At the DFT-r2SCAN level, Re_{Ir} in A15 IrNb3 (1 in every 8 substituted) shows a lattice constant a of 5.152 Å, a mean distance from the doped site to its 12 nearest neighbours of 2.870 Å and a change in volume per atom of 0.127 %.
At the DFT-r2SCAN level, Sn_{Ge} in HfGe2SiO8 (#12) (1 in every 4 substituted) shows a lattice constant a of 8.861 Å, a lattice constant b of 5.975 Å, a lattice constant c of 4.528 Å, a mean distance from the doped site to its 6 nearest neighbours of 2.028 Å and a change in volume per atom of 3.483 %.
According to DFT-r2SCAN, SnPd8Pt2 (#2) has a lattice constant a of 3.961 Å, a lattice constant b of 6.178 Å and a lattice constant c of 7.386 Å.
At the DFT-r2SCAN level, In substituting for Au (site 3 of 3) in Sr2Au4Ga3Al (C222) (1 in 12) shows a lattice constant a of 6.382 Å, a lattice constant b of 6.378 Å, a lattice constant c of 10.61 Å, a mean distance from the doped site to its 5 nearest neighbours of 2.783 Å and a change in volume per atom of 1.495 %.
According to DFT-PBEsol, Pd_{Co} (site 4 of 6) in Co3Ru2 (#156) (16.7% Pd-doped) has a lattice constant a of 2.624 Å, a lattice constant c of 20.39 Å, a mean distance from the doped site to its 12 nearest neighbours of 2.621 Å and a change in volume per atom of 3.600 %.
At the DFT-r2SCAN level, Cl_{S} in VCu3S3Se (#160) (1 in every 12 substituted) shows a lattice constant a of 7.771 Å, a lattice constant c of 9.291 Å, a mean distance from the doped site to its 4 nearest neighbours of 2.551 Å and a change in volume per atom of 1.852 %.
In the lab, BiAlO3 (R3c) shows a = 5.375, c = 13.393 Å (trigonal) and a density of 8.201 g/cm³ (perovskite, from unit-cell volume). At the DFT-PBEsol level, rhombohedral BiAlO3 (R3c) shows a lattice constant a of 5.362 Å, a lattice constant c of 13.25 Å, a density of 8.575 g/cm³, a mean distance to the nearest neighbour of 1.974 Å and a mean distance from Al to its 6 nearest neighbours of 1.923 Å.
At the DFT-HSE06 level, Ga_{Al} in AlCdSbSe (#160) (12.5% Ga-doped) shows a lattice constant a of 4.351 Å, a lattice constant c of 21.25 Å, a mean distance from the doped site to its 4 nearest neighbours of 2.606 Å and a change in volume per atom of -0.013 %.